DFT results

HfTiO4 in I-4m2, +1% biaxial strain in the (001) plane
functional: WC
theoretical band gap: 2.2 eV
experiment: HfTiO4 (orthorhombic, Pbcn): optical gap = 3.42 eV (film, as deposited, indirect allowed transition, XPS Hf:Ti 0.48:0.52, optical absorption)

Sb2Se2Te in R-3m, biaxial ε∥ = +3%, (0001) plane
functional: GW (G0W0@PBE)
theoretical band gap: 0.3 eV

BaMg2P2 in P-3m1
functional: GW (G0W0@PBEsol)
theoretical band gap: 1.8 eV

ordered Ge0.5Si2.5N4 in Pm, biaxial ε∥ = +1.5%, (001) plane
functional: HSE06@PBE
theoretical band gap: 5.3 eV